We ran r2SCAN meta-GGA on Pt2Cu3 (space group R-3m) and found that its bulk modulus K is 207 GPa.